DFT results

Rb2AgInCl6 double perovskite by GGA-PBEsol => electron effective mass 0.26 m_e
BaSO4 in Cmcm by GGA-PBEsol => lowest optical phonon at the zone centre (negative if imaginary) 30.53 cm⁻¹, mean electronic relative permittivity 2.617, long-wavelength refractive index (mean over directions) 1.618 [expt.: BaSO4 (barite, Pnma): refractive index 1.64 (at 589.3 nm)]
As2Se5 in Fdd2 by GGA-PBEsol => hole mass (harmonic mean over directions) 0.941 m_e
ScYAlN3 in P3m1 by PET-MAD-S 1.6 (machine-learned potential) => volume 11 Å³/atom
BaCaRu2O6 in I-42m, on the lattice of SrCaRu2O6 by GGA-PBEsol => density of states within about 0.2 eV of the Fermi level 0.527 states/eV per atom, spin polarisation near the Fermi level -21.50 %, largest spin moment on one atom 1.156 μB
Sn3C2Ge in I-4m2 by PET-OMat-S (machine-learned potential) => volume 20 Å³/atom
In4NAsSb2 in R3m by MACE-MPA-0 (machine-learned potential) (remark: without LO-TO splitting) => highest zone-center phonon 488 cm-1
Bi4AsO4I in C2/m by GGA-PBEsol => volume 20 Å³/atom